{"compound": "Al–Mn pair (neutral atoms, isolated)", "system": "classical trajectories on the repulsive branch of the lowest potential curve found, at the stated c.m. energy", "method": "scalar-relativistic LDA", "remark": "not checked against measurements", "momentum-transfer cross section (at 100 eV) [Å²]": 2.92, "momentum-transfer cross section (at 300 eV) [Å²]": 1.70, "momentum-transfer cross section (at 1000 eV) [Å²]": 0.784, "momentum-transfer cross section (at 3000 eV) [Å²]": 0.358}
{"compound": "Kr–Ta pair (neutral atoms, isolated)", "system": "classical trajectories on the repulsive branch of the lowest potential curve found, at the stated c.m. energy", "method": "scalar-relativistic r²SCAN", "remark": "not checked against measurements", "momentum-transfer cross section (at 100 eV) [Å²]": 5.10, "momentum-transfer cross section (at 300 eV) [Å²]": 3.20, "momentum-transfer cross section (at 1000 eV) [Å²]": 1.78, "momentum-transfer cross section (at 3000 eV) [Å²]": 0.989}
{"compound": "Zr–Mo pair (neutral atoms, isolated)", "system": "classical trajectories on the repulsive branch of the lowest potential curve found, at the stated c.m. energy", "method": "scalar-relativistic r²SCAN", "remark": "not checked against measurements", "momentum-transfer cross section (at 100 eV) [Å²]": 4.46, "momentum-transfer cross section (at 300 eV) [Å²]": 2.99, "momentum-transfer cross section (at 1000 eV) [Å²]": 1.71, "momentum-transfer cross section (at 3000 eV) [Å²]": 0.891}
{"compound": "B–Rb pair (neutral atoms, isolated)", "system": "classical trajectories on the repulsive branch of the lowest potential curve found, at the stated c.m. energy", "method": "scalar-relativistic r²SCAN", "remark": "not checked against measurements", "momentum-transfer cross section (at 100 eV) [Å²]": 2.55, "momentum-transfer cross section (at 300 eV) [Å²]": 1.35, "momentum-transfer cross section (at 1000 eV) [Å²]": 0.582, "momentum-transfer cross section (at 3000 eV) [Å²]": 0.236}
{"compound": "Al–Te pair (neutral atoms, isolated)", "system": "classical trajectories on the repulsive branch of the lowest potential curve found, at the stated c.m. energy", "method": "scalar-relativistic MP2", "remark": "not checked against measurements", "momentum-transfer cross section (at 100 eV) [Å²]": 3.99, "momentum-transfer cross section (at 300 eV) [Å²]": 2.37}
{"compound": "Ca–Se pair (neutral atoms, isolated)", "system": "classical trajectories on the repulsive branch of the lowest potential curve found, at the stated c.m. energy", "method": "scalar-relativistic MP2", "remark": "not checked against measurements; less sure, as one determinant describes the pair poorly", "momentum-transfer cross section (at 100 eV) [Å²]": 4.06, "momentum-transfer cross section (at 300 eV) [Å²]": 2.38, "momentum-transfer cross section (at 1000 eV) [Å²]": 1.15}
{"compound": "an isolated pair of neutral Sn and Te atoms", "system": "lowest electronic state found, classical scattering by the repulsive part of the potential, by centre-of-mass energy", "method": "scalar-relativistic LDA", "remark": "not checked against measurements", "momentum-transfer cross section (at 100 eV) [Å²]": 5.56, "momentum-transfer cross section (at 300 eV) [Å²]": 3.64, "momentum-transfer cross section (at 1000 eV) [Å²]": 2.08, "momentum-transfer cross section (at 3000 eV) [Å²]": 1.12}
{"compound": "an isolated pair of neutral N and Mg atoms", "system": "lowest electronic state found, classical scattering by the repulsive part of the potential, by centre-of-mass energy", "method": "scalar-relativistic Hartree-Fock", "remark": "not checked against measurements", "momentum-transfer cross section (at 100 eV) [Å²]": 1.78, "momentum-transfer cross section (at 300 eV) [Å²]": 0.886, "momentum-transfer cross section (at 1000 eV) [Å²]": 0.374, "momentum-transfer cross section (at 3000 eV) [Å²]": 0.135}
{"compound": "an isolated pair of neutral F and K atoms", "system": "lowest electronic state found, classical scattering by the repulsive part of the potential, by centre-of-mass energy", "method": "scalar-relativistic r²SCAN", "remark": "not checked against measurements", "momentum-transfer cross section (at 100 eV) [Å²]": 2.22, "momentum-transfer cross section (at 300 eV) [Å²]": 1.28, "momentum-transfer cross section (at 1000 eV) [Å²]": 0.594, "momentum-transfer cross section (at 3000 eV) [Å²]": 0.236}
{"compound": "Na–Mo pair (neutral atoms, isolated)", "system": "classical trajectories on the repulsive branch of the lowest potential curve found, at the stated c.m. energy", "method": "scalar-relativistic LDA", "remark": "not checked against measurements", "momentum-transfer cross section (at 100 eV) [Å²]": 3.41, "momentum-transfer cross section (at 300 eV) [Å²]": 1.90, "momentum-transfer cross section (at 1000 eV) [Å²]": 0.950, "momentum-transfer cross section (at 3000 eV) [Å²]": 0.445}
{"compound": "an isolated pair of neutral Xe and La atoms", "system": "lowest electronic state found, classical scattering by the repulsive part of the potential, by centre-of-mass energy", "method": "scalar-relativistic r²SCAN", "remark": "not checked against measurements", "momentum-transfer cross section (at 100 eV) [Å²]": 6.87, "momentum-transfer cross section (at 300 eV) [Å²]": 4.11, "momentum-transfer cross section (at 1000 eV) [Å²]": 2.19, "momentum-transfer cross section (at 3000 eV) [Å²]": 1.15}
{"compound": "an isolated pair of neutral Zr and Os atoms", "system": "lowest electronic state found, classical scattering by the repulsive part of the potential, by centre-of-mass energy", "method": "scalar-relativistic CCSD(T)", "remark": "not checked against measurements; less sure, as one determinant describes the pair poorly", "momentum-transfer cross section (at 100 eV) [Å²]": 4.72, "momentum-transfer cross section (at 300 eV) [Å²]": 3.23, "momentum-transfer cross section (at 1000 eV) [Å²]": 1.92}
{"compound": "Al–Se pair (neutral atoms, isolated)", "system": "classical trajectories on the repulsive branch of the lowest potential curve found, at the stated c.m. energy", "method": "scalar-relativistic ωB97M-V", "remark": "not checked against measurements", "momentum-transfer cross section (at 100 eV) [Å²]": 3.32, "momentum-transfer cross section (at 300 eV) [Å²]": 1.89}
{"compound": "an isolated pair of neutral Pd and La atoms", "system": "lowest electronic state found, classical scattering by the repulsive part of the potential, by centre-of-mass energy", "method": "scalar-relativistic MP2", "remark": "not checked against measurements", "momentum-transfer cross section (at 100 eV) [Å²]": 5.10, "momentum-transfer cross section (at 300 eV) [Å²]": 3.45, "momentum-transfer cross section (at 1000 eV) [Å²]": 2.02}
{"compound": "system of two uncharged B atoms in free space", "system": "classical trajectories on the repulsive branch of the lowest potential curve found, at the stated c.m. energy", "method": "scalar-relativistic MP2", "remark": "not checked against measurements", "momentum-transfer cross section (at 100 eV) [Å²]": 0.965, "momentum-transfer cross section (at 300 eV) [Å²]": 0.403, "momentum-transfer cross section (at 1000 eV) [Å²]": 0.136, "momentum-transfer cross section (at 3000 eV) [Å²]": 0.0385}
{"compound": "Be–Ni pair (neutral atoms, isolated)", "system": "classical trajectories on the repulsive branch of the lowest potential curve found, at the stated c.m. energy", "method": "scalar-relativistic MP2", "remark": "not checked against measurements; far from CCSD(T), as second order isn't enough", "momentum-transfer cross section (at 100 eV) [Å²]": 1.61, "momentum-transfer cross section (at 300 eV) [Å²]": 0.891, "momentum-transfer cross section (at 1000 eV) [Å²]": 0.375, "momentum-transfer cross section (at 3000 eV) [Å²]": 0.150}
{"compound": "an isolated pair of neutral O and Ag atoms", "system": "lowest electronic state found, classical scattering by the repulsive part of the potential, by centre-of-mass energy", "method": "scalar-relativistic LDA", "remark": "not checked against measurements", "momentum-transfer cross section (at 100 eV) [Å²]": 2.72, "momentum-transfer cross section (at 300 eV) [Å²]": 1.63, "momentum-transfer cross section (at 1000 eV) [Å²]": 0.837, "momentum-transfer cross section (at 3000 eV) [Å²]": 0.384}
{"compound": "C–Pt pair (neutral atoms, isolated)", "system": "classical trajectories on the repulsive branch of the lowest potential curve found, at the stated c.m. energy", "method": "scalar-relativistic LDA", "remark": "not checked against measurements", "momentum-transfer cross section (at 100 eV) [Å²]": 2.54, "momentum-transfer cross section (at 300 eV) [Å²]": 1.61, "momentum-transfer cross section (at 1000 eV) [Å²]": 0.822, "momentum-transfer cross section (at 3000 eV) [Å²]": 0.385}
{"compound": "In–Bi pair (neutral atoms, isolated)", "system": "classical trajectories on the repulsive branch of the lowest potential curve found, at the stated c.m. energy", "method": "scalar-relativistic MP2", "remark": "not checked against measurements", "momentum-transfer cross section (at 100 eV) [Å²]": 5.87, "momentum-transfer cross section (at 300 eV) [Å²]": 3.93}
{"compound": "an isolated pair of neutral V and Kr atoms", "system": "lowest electronic state found, classical scattering by the repulsive part of the potential, by centre-of-mass energy", "method": "scalar-relativistic r²SCAN", "remark": "not checked against measurements", "momentum-transfer cross section (at 100 eV) [Å²]": 4.13, "momentum-transfer cross section (at 300 eV) [Å²]": 2.47, "momentum-transfer cross section (at 1000 eV) [Å²]": 1.26, "momentum-transfer cross section (at 3000 eV) [Å²]": 0.615}
{"compound": "an isolated pair of neutral Rb and Re atoms", "system": "lowest electronic state found, classical scattering by the repulsive part of the potential, by centre-of-mass energy", "method": "scalar-relativistic MP2", "remark": "not checked against measurements; less sure, as one determinant describes the pair poorly", "momentum-transfer cross section (at 100 eV) [Å²]": 5.01, "momentum-transfer cross section (at 300 eV) [Å²]": 3.24, "momentum-transfer cross section (at 1000 eV) [Å²]": 1.84}
{"compound": "Se–Pt pair (neutral atoms, isolated)", "system": "classical trajectories on the repulsive branch of the lowest potential curve found, at the stated c.m. energy", "method": "scalar-relativistic ωB97M-V", "remark": "not checked against measurements", "momentum-transfer cross section (at 100 eV) [Å²]": 4.76, "momentum-transfer cross section (at 300 eV) [Å²]": 3.17, "momentum-transfer cross section (at 1000 eV) [Å²]": 1.80, "momentum-transfer cross section (at 3000 eV) [Å²]": 1.00}
{"compound": "Cl–Os pair (neutral atoms, isolated)", "system": "classical trajectories on the repulsive branch of the lowest potential curve found, at the stated c.m. energy", "method": "scalar-relativistic MP2", "remark": "not checked against measurements", "momentum-transfer cross section (at 100 eV) [Å²]": 4.01, "momentum-transfer cross section (at 300 eV) [Å²]": 2.56}
{"compound": "I–W pair (neutral atoms, isolated)", "system": "classical trajectories on the repulsive branch of the lowest potential curve found, at the stated c.m. energy", "method": "scalar-relativistic ωB97M-V", "remark": "not checked against measurements", "momentum-transfer cross section (at 100 eV) [Å²]": 5.88, "momentum-transfer cross section (at 300 eV) [Å²]": 3.77, "momentum-transfer cross section (at 1000 eV) [Å²]": 2.14, "momentum-transfer cross section (at 3000 eV) [Å²]": 1.20}
{"compound": "Y–Xe pair (neutral atoms, isolated)", "system": "classical trajectories on the repulsive branch of the lowest potential curve found, at the stated c.m. energy", "method": "scalar-relativistic CCSD(T)", "remark": "not checked against measurements; less sure, as one determinant describes the pair poorly", "momentum-transfer cross section (at 100 eV) [Å²]": 6.14, "momentum-transfer cross section (at 300 eV) [Å²]": 3.66, "momentum-transfer cross section (at 1000 eV) [Å²]": 1.93, "momentum-transfer cross section (at 3000 eV) [Å²]": 1.02}
{"compound": "an isolated pair of neutral O and Zn atoms", "system": "lowest electronic state found, classical scattering by the repulsive part of the potential, by centre-of-mass energy", "method": "scalar-relativistic MP2", "remark": "not checked against measurements", "momentum-transfer cross section (at 100 eV) [Å²]": 2.24, "momentum-transfer cross section (at 300 eV) [Å²]": 1.27, "momentum-transfer cross section (at 1000 eV) [Å²]": 0.618, "momentum-transfer cross section (at 3000 eV) [Å²]": 0.279}
{"compound": "Mg–Al pair (neutral atoms, isolated)", "system": "classical trajectories on the repulsive branch of the lowest potential curve found, at the stated c.m. energy", "method": "scalar-relativistic LDA", "remark": "not checked against measurements", "momentum-transfer cross section (at 100 eV) [Å²]": 2.43, "momentum-transfer cross section (at 300 eV) [Å²]": 1.35, "momentum-transfer cross section (at 1000 eV) [Å²]": 0.565, "momentum-transfer cross section (at 3000 eV) [Å²]": 0.224}
{"compound": "Br–Pd pair (neutral atoms, isolated)", "system": "classical trajectories on the repulsive branch of the lowest potential curve found, at the stated c.m. energy", "method": "scalar-relativistic PBE0", "remark": "not checked against measurements", "momentum-transfer cross section (at 100 eV) [Å²]": 4.52, "momentum-transfer cross section (at 300 eV) [Å²]": 2.95, "momentum-transfer cross section (at 1000 eV) [Å²]": 1.65, "momentum-transfer cross section (at 3000 eV) [Å²]": 0.862}
{"compound": "S–Ba pair (neutral atoms, isolated)", "system": "classical trajectories on the repulsive branch of the lowest potential curve found, at the stated c.m. energy", "method": "scalar-relativistic LDA", "remark": "not checked against measurements", "momentum-transfer cross section (at 100 eV) [Å²]": 4.70, "momentum-transfer cross section (at 300 eV) [Å²]": 2.79, "momentum-transfer cross section (at 1000 eV) [Å²]": 1.36, "momentum-transfer cross section (at 3000 eV) [Å²]": 0.654}
{"compound": "an isolated pair of neutral B and W atoms", "system": "lowest electronic state found, classical scattering by the repulsive part of the potential, by centre-of-mass energy", "method": "scalar-relativistic MP2", "remark": "not checked against measurements", "momentum-transfer cross section (at 100 eV) [Å²]": 2.50, "momentum-transfer cross section (at 300 eV) [Å²]": 1.47, "momentum-transfer cross section (at 1000 eV) [Å²]": 0.709, "momentum-transfer cross section (at 3000 eV) [Å²]": 0.324}
{"compound": "Ne–Ga pair (neutral atoms, isolated)", "system": "classical trajectories on the repulsive branch of the lowest potential curve found, at the stated c.m. energy", "method": "scalar-relativistic CCSD(T)", "remark": "not checked against measurements; less sure, as one determinant describes the pair poorly", "momentum-transfer cross section (at 300 eV) [Å²]": 1.59, "momentum-transfer cross section (at 1000 eV) [Å²]": 0.745, "momentum-transfer cross section (at 3000 eV) [Å²]": 0.339}
{"compound": "an isolated pair of neutral Na and Tc atoms", "system": "lowest electronic state found, classical scattering by the repulsive part of the potential, by centre-of-mass energy", "method": "scalar-relativistic MP2", "remark": "not checked against measurements; less sure, as one determinant describes the pair poorly", "momentum-transfer cross section (at 100 eV) [Å²]": 3.42, "momentum-transfer cross section (at 300 eV) [Å²]": 1.94, "momentum-transfer cross section (at 1000 eV) [Å²]": 0.959, "momentum-transfer cross section (at 3000 eV) [Å²]": 0.453}